Calculated properties

U₂ZrS₅ (Pnma) | r²SCAN | N(EF) including spin-orbit coupling 0.14 per eV per atom
Sc3HfIr12 (P4/mmm) | r²SCAN | N(EF) including spin-orbit coupling 1.08 per eV per atom | atomization energy per atom with SOC 6.62 eV atom⁻¹
Ti₅NbSn₂ (P4̄m2) | r²SCAN | N(EF) including spin-orbit coupling 0.91 per eV per atom
Rh₆PtSn (C2/m) | r²SCAN | N(EF) including spin-orbit coupling 1.40 per eV per atom
Pd8CuTe2 (Immm) | r²SCAN | N(EF) including spin-orbit coupling 0.38 per eV per atom
La6P3TeS2 (C2/m) | r²SCAN+rVV10 | N(EF) including spin-orbit coupling 0.39 per eV per atom
K₂MgOs₃O₁₂ (R3̄m) | r²SCAN | N(EF) including spin-orbit coupling 0.16 per eV per atom | atomization energy per atom with SOC 4.85 eV atom⁻¹
Sc8AuGa2 (C2/m) | r²SCAN | N(EF) including spin-orbit coupling 0.73 per eV per atom
Y5Pt2As (I4/mcm) | r²SCAN | N(EF) including spin-orbit coupling 0.71 per eV per atom
Ag₃PuF₈ (C2/m) | r²SCAN | N(EF) including spin-orbit coupling 0.67 per eV per atom
Ni₅RuPt₆ (Immm) | r²SCAN | N(EF) including spin-orbit coupling 0.99 per eV per atom | atomization energy per atom with SOC 5.07 eV atom⁻¹
Ta₇Nb₂Rh₂ (P1̄) | r²SCAN | N(EF) including spin-orbit coupling 0.75 per eV per atom | atomization energy per atom with SOC 7.09 eV atom⁻¹
Sc2Au4ZnIn (R-3m) | r²SCAN | N(EF) including spin-orbit coupling 0.42 per eV per atom
PuAuAs₂ (P4/nmm) | r²SCAN | N(EF) including spin-orbit coupling 0.64 per eV per atom
ErTl (Pm-3m) | r²SCAN | N(EF) including spin-orbit coupling 0.72 per eV per atom
Ba₂Pd₃Sn₄Bi (P4̄m2) | r²SCAN | N(EF) including spin-orbit coupling 0.45 per eV per atom
Na2ScPaS4 (P2/m) | r²SCAN | N(EF) including spin-orbit coupling 0.43 per eV per atom
YMg₁₁Au (C2/m) | r²SCAN | N(EF) including spin-orbit coupling 0.36 per eV per atom
Co₃AuSb₁₂ (R3̄) | r²SCAN+rVV10 | N(EF) including spin-orbit coupling 0.44 per eV per atom
IrGa (C2/m) | r²SCAN | N(EF) including spin-orbit coupling 0.23 per eV per atom
Sc₆PtCu₅ (Cmmm) | r²SCAN | N(EF) including spin-orbit coupling 0.59 per eV per atom | atomization energy per atom with SOC 4.52 eV atom⁻¹
NdIrIn2 (Cmcm) | r²SCAN | N(EF) including spin-orbit coupling 0.59 per eV per atom
WMo₃ (Immm) | r²SCAN | N(EF) including spin-orbit coupling 0.49 per eV per atom
Ca₃Pd₂Sn₇ (Cmmm) | r²SCAN | N(EF) including spin-orbit coupling 0.40 per eV per atom